DFT results

Q: What does r2SCAN give for Sr₂AuZn₄Al₃ (P4̄m2, tetragonal) (remark: metallic, and in good metals electrons carry most of the heat)?
A: The bulk over shear modulus is 2.61, the longitudinal sound speed is 4.01 km/s, the transverse sound speed is 2.02 km/s, the mean sound speed is 2.26 km/s, the Debye temperature is 245 K and the minimum lattice thermal conductivity is 0.59 W/(m K).

Task: estimate the r2SCAN result for Ti₂Ta₃Si₄ (P2₁/c, monoclinic).
Answer: formation energy -0.69 eV/atom